Q: What does HSE06 hybrid DFT give for Ag2In2TeSe3 (C2)?
A: The lowest optical phonon at the zone centre (negative if imaginary) is 30.74 cm⁻¹.

Q: What does DFT (PBEsol) give for Mg7HgO8 (Cmmm)?
A: The lowest optical phonon at the zone centre (negative if imaginary) is 89.99 cm⁻¹, the mean electronic relative permittivity is 3.997, the mean lattice thermal conductivity at 300 K is 5.947 W/(m K), the mean lattice thermal conductivity at 300 K with a single isotope of each element is 6.042 W/(m K) and the long-wavelength refractive index (mean over directions) is 1.999.

Q: What does HSE06 hybrid DFT give for monoclinic Al2SeSTe (Cc, No. 9) (on the lattice of Ga2SeSTe)?
A: The lowest optical phonon at the zone centre (negative if imaginary) is 50.15 cm⁻¹.

Q: What does HISS+SOC give for MgZr$_3$ (P$\bar{6}$m2, hexagonal)?
A: The lowest optical phonon at the zone centre (negative if imaginary) is 59.39 cm⁻¹.

Q: What does DFT-LDA give for ScRhPdCd (F$\bar{4}$3m, cubic)?
A: The lowest optical phonon at the zone centre (negative if imaginary) is 142.0 cm⁻¹.

Q: What does HSE06 hybrid DFT give for CsSnH$_2$Br (Cm, monoclinic)?
A: The lowest optical phonon at the zone centre (negative if imaginary) is 32.73 cm⁻¹.

Q: What does MACE-MPA-0 (machine-learned potential) give for TaNb2Sb3 (Imm2) (at 6 GPa)?
A: The lowest optical phonon at the zone centre (negative if imaginary) is 46.56 cm⁻¹.

Task: estimate the HISS result for rutile SnO2 (P42/mnm) (+3.6% shear strain between [001] and [110]).
Answer: lowest optical phonon at the zone centre (negative if imaginary) 139.1 cm⁻¹